A15 Mo3Ir (+2% uniaxial strain along [111]) was studied in PET-OMat-S (machine-learned potential), where its softest optical mode frequency at q = 0 (negative if unstable) equals 91.10 cm^-1.